Computed values

compound, symmetry, case, functional, remark, result
monoclinic GaAl₇P₈, No. 6, +2% axial strain along [010] at fixed cross-section, GFN1-xTB (tight binding), -, total energy per atom referenced to zero strain 3.111 meV per atom; uniaxial tensile stress (negative in compression) 2.221 GPa
BaSnNb2O6, P4/mmm, -2% biaxial strain in the (001) plane, DFT-PBEsol, doubtful, total energy per atom referenced to zero strain 14.84 meV per atom
PtNiGe2, Pmc21, +3.6% biaxial strain in the (001) plane, DFT-PBE, doubtful, total energy per atom referenced to zero strain 17.82 meV per atom
cubic SrPb₃, No. 221, "+3% equibiaxial strain in (111), other strain components zero", PET-OMAD-S (machine-learned potential), -, total energy per atom referenced to zero strain 13.42 meV per atom; direction-averaged in-plane stress σ_ip (positive for tension) 2.168 GPa
orthorhombic TiVO₄, No. 26, "+2% equibiaxial strain in (001), other strain components zero", MACE-MPA-0 (machine-learned potential), -, total energy per atom referenced to zero strain 4.662 meV per atom; direction-averaged in-plane stress σ_ip (positive for tension) 3.274 GPa
MgI2, R-3m, "+3% biaxial strain in the (0001) plane, other dimensions held", PBEsol+D3(BJ), -, total energy per atom referenced to zero strain 11.83 meV per atom; direction-averaged in-plane stress σ_ip (positive for tension) 1.847 GPa
trigonal SnSiGe₂, No. 156, "+2% equibiaxial strain in (0001), other strain components zero", GFN1-xTB (tight binding), -, total energy per atom referenced to zero strain 8.804 meV per atom; direction-averaged in-plane stress σ_ip (positive for tension) 2.620 GPa
rhombohedral HgMgSeTe, No. 160, under +2.25% shear between [11-20] and [0001], DFT-PBEsol, -, total energy per atom referenced to zero strain 0.535 meV per atom; shear component of the stress tensor 0.252 GPa